Simulation summary

crystal; system; functional; remark; log10 of the net rate per site in s⁻¹ at 150 °C, ignoring competing reactions; log10 of the net rate per site in s⁻¹ at 250 °C, ignoring competing reactions; log10 of the net rate per site in s⁻¹ at 350 °C, ignoring competing reactions
amorphous SiO₂ with 4.1×10¹⁴ OH/cm²; "reaction O-H* + Ru(EtCp)2 → O-Ru(EtCp)* + EtCpH (Ru(EtCp)2 = bis(ethylcyclopentadienyl)ruthenium) at a full inhibitor layer of (3-aminopropyl)triethoxysilane (bound by APTES + H* → SiC7H18NO2* + C2H6O; 1.4 per nm²), less one molecule per cell,, cell footprint 1.45 nm², gas pressure set to 10 Pa"; transition-state theory on rev-vdW-DF2//r2SCAN+rVV10; "not checked against measurements; one patch of a glass that a learned potential made; the product can fall back, so it assumes a further step that takes 1 s; the slab has a lower form; with estimated vibrations"; -20.0; -16.4; -14.2